{"formula": "RhNi₂Ge", "sg": "#69", "xc": "r²SCAN", "modulus of elasticity in shear [GPa]": 79.8, "elastic modulus (E) [GPa]": 213, "Poisson's ratio (μ)": 0.33, "density [g/cm^3]": 10, "bulk modulus [GPa]": 215, "universal anisotropic index": 0.48}
{"formula": "RuNdGe", "sg": "#129", "xc": "r²SCAN", "modulus of elasticity in shear [GPa]": 44.5, "elastic modulus (E) [GPa]": 114, "Poisson's ratio (μ)": 0.28, "density [g/cm^3]": 8.31, "bulk modulus [GPa]": 85.6, "universal anisotropic index": 1.2}
{"formula": "AuCuY₂O₄", "sg": "#187", "xc": "r²SCAN", "modulus of elasticity in shear [GPa]": 31.1, "elastic modulus (E) [GPa]": 86.3, "Poisson's ratio (μ)": 0.39, "density [g/cm^3]": 6.56, "bulk modulus [GPa]": 122, "universal anisotropic index": 5.7}
{"formula": "Sc₂PSe", "sg": "#166", "xc": "r²SCAN", "modulus of elasticity in shear [GPa]": 64.7, "elastic modulus (E) [GPa]": 158, "Poisson's ratio (μ)": 0.22, "density [g/cm^3]": 4.23, "bulk modulus [GPa]": 93.9, "universal anisotropic index": 0.35}
{"formula": "CeAsO₄F", "sg": "#62", "xc": "r²SCAN", "modulus of elasticity in shear [GPa]": 39.9, "elastic modulus (E) [GPa]": 106, "Poisson's ratio (μ)": 0.32, "density [g/cm^3]": 4.80, "bulk modulus [GPa]": 98.4, "universal anisotropic index": 1.5}
{"formula": "Zn₄Pt₃", "sg": "#166", "xc": "r²SCAN", "modulus of elasticity in shear [GPa]": 35.0, "elastic modulus (E) [GPa]": 97.6, "Poisson's ratio (μ)": 0.40, "density [g/cm^3]": 13.1, "bulk modulus [GPa]": 155, "universal anisotropic index": 1.0}
{"formula": "Ga₄AgIr₃Sr₂", "sg": "#115", "xc": "r²SCAN", "modulus of elasticity in shear [GPa]": 28.1, "elastic modulus (E) [GPa]": 77.6, "Poisson's ratio (μ)": 0.38, "density [g/cm^3]": 9.68, "bulk modulus [GPa]": 108, "universal anisotropic index": 0.85}
{"formula": "Mn5Pd4Au", "sg": "P4/mmm", "xc": "r²SCAN", "modulus of elasticity in shear [GPa]": 64.4, "elastic modulus (E) [GPa]": 167, "Poisson's ratio (μ)": 0.30, "density [g/cm^3]": 9.90, "bulk modulus [GPa]": 135, "universal anisotropic index": 0.87}